First-principles data

Calculations on SrSnS2(010) in P2_1/c (17.5 Å thick layer) with rSCAN (remark: doubtful: it includes the strain energy of another functional's geometry) yield a surface energy σ of 0.28 J/m2.
With SevenNet-l3i5 (machine-learned potential), we obtain for iron palladium(10-10) in R-3m (6.3 Å thick layer) a surface energy σ of 1.38 J/m2.
Calculations on rhodium(III) sulfide(0001) in R-3c (7.9 Å thick layer) with LAK (remark: doubtful: it includes the strain energy of another functional's geometry) yield a surface energy σ of 0.96 J/m2.
With PET-OMat-S (machine-learned potential), we obtain for InGaS3(11-20) in R3c (12.9 Å thick layer) a surface energy σ of -0.09 J/m2.
Calculations on the (100) surface of MgHg4Te5 in I-4m2 (6.9 Å film) with r²SCAN+rVV10 (remark: doubtful: it includes the strain energy of another functional's geometry) yield a surface energy σ of 0.31 J/m2.
Calculations on CdHg2Se3(11-20) in P3m1 (8.7 Å thick layer) with Stillinger-Weber (force field) yield a surface energy σ of 0.61 J/m2.
With PBE, we obtain for the (110) surface of NiFe in P4mm (5.3 Å film) a surface energy σ of 2.32 J/m2.
When In (I4/mmm) is measured, the mean surface energy is 0.63 J/m² (generally measured just below the melting point). With MACE-MPA-0 (machine-learned potential), we obtain for bcc indium(111) (8.8 Å thick layer) (remark: doubtful) a surface energy σ of 0.34 J/m2.
Calculations on D019 Ni3Sn(0001) (4.2 Å thick layer) with PBEsol yield a surface energy σ of 1.63 J/m2.
Calculations on lithium thiogallate(10-10) in P-3m1 (15.3 Å thick layer) with PBEsol yield a surface energy σ of 0.53 J/m2.
With RPBE+D3, we obtain for GeSi2N4(001) in P2_1/m (13.6 Å thick layer) (remark: doubtful: it includes the strain energy of another functional's geometry) a surface energy σ of 2.32 J/m2.
Calculations on NbReSi4(100) in C2/m (15.8 Å thick layer) with PET-OMat-S (machine-learned potential) yield a surface energy σ of 1.81 J/m2.
With r2SCAN, we obtain for the (010) surface of PtNiSi2 in Pmc21 (17.3 Å film) a surface energy σ of 2.19 J/m2.
With PET-OMat-S (machine-learned potential), we obtain for InAg3(100) in I4/mmm (6.3 Å thick layer) a surface energy σ of 0.76 J/m2.
Calculations on PbCdTe2(11-20) in R-3m (8.8 Å thick layer) with PET-OMat-S (machine-learned potential) yield a surface energy σ of 0.11 J/m2.
Calculations on Y2Ni2BiSb(11-20) in R3m (6.8 Å thick layer) with PET-OMat-S (machine-learned potential) yield a surface energy σ of 1.13 J/m2.
With PBE, we obtain for Al2AsBi(11-20) in R3m (4.3 Å thick layer) a surface energy σ of 0.36 J/m2.
Calculations on the (010) surface of Na3In2CoO6 in C2/m (9.4 Å film) with LDA (remark: doubtful: it includes the strain energy of another functional's geometry) yield a surface energy σ of 1.49 J/m2.
Calculations on Ga2NAs(11-20) in P3m1 (9.0 Å thick layer) with PBEsol yield a surface energy σ of 0.10 J/m2.
With LDA, we obtain for Al5InN6(10-10) in P31m (4.8 Å thick layer) (remark: doubtful: it includes the strain energy of another functional's geometry) a surface energy σ of 2.44 J/m2.
With SevenNet-l3i5+D3(BJ) (machine-learned potential), we obtain for the (100) surface of Mg5SSe3Te in Imm2 (8.6 Å film) a surface energy σ of 0.62 J/m2.
Calculations on the (100) surface of CoAgIr in Imm2 (4.0 Å film) with PET-OMat-S (machine-learned potential) yield a surface energy σ of 1.94 J/m2.
Calculations on C54 titanium disilicide(001) (10.6 Å thick layer) with MACE-MPA-0 (machine-learned potential) yield a surface energy σ of 1.76 J/m2.
Calculations on the (110) surface of MnNiO2 in P4/mmm (4.4 Å film) with PBE (remark: not the ground state; doubtful) yield a surface energy σ of 0.48 J/m2.
Calculations on FeNi3B2(110) in Fmm2 (3.6 Å thick layer) with PET-OMat-S (machine-learned potential) (remark: not the ground state) yield a surface energy σ of 2.21 J/m2.
With PBE+D3, we obtain for rutile germanium dioxide(100) in P4_2/mnm (6.6 Å thick layer) (remark: doubtful: it includes the strain energy of another functional's geometry) a surface energy σ of 1.09 J/m2.
With PBEsol, we obtain for HZO(010) in Pc (5.2 Å thick layer) a surface energy σ of 1.32 J/m2.
Calculations on the (11-20) surface of PdAu in R-3m (8.6 Å film) with PBE yield a surface energy σ of 1.30 J/m2.
With PET-MAD-S 1.6+D3(BJ) (machine-learned potential), we obtain for Cd2PCl(11-20) in P3m1 (4.3 Å thick layer) a surface energy σ of 0.31 J/m2.
Calculations on LaHg2(11-20) in P6/mmm (12.5 Å thick layer) with WC (remark: doubtful: it includes the strain energy of another functional's geometry) yield a surface energy σ of 0.99 J/m2.
With PBEsol, we obtain for TeS3(111) in Im-3m (9.6 Å thick layer) (remark: doubtful: it includes the strain energy of another functional's geometry) a surface energy σ of 0.46 J/m2.
With PBEsol, we obtain for the (001) surface of rock-salt SrO in Fm-3m (7.8 Å film) (remark: doubtful: it includes the strain energy of another functional's geometry) a surface energy σ of 0.61 J/m2.